DFT results

At the rev-vdW-DF2 level, BHCl2/Ir(111) (remark: some starts fell apart, so it may be short-lived) shows a minimum adsorbate–surface Cl–Ir distance of 2.44 Å, a minimum adsorbate–surface B–Ir distance of 2.14 Å, a Cl–B bond distance in the adsorbate of 1.95 Å and a B–H bond distance in the adsorbate of 1.20 Å.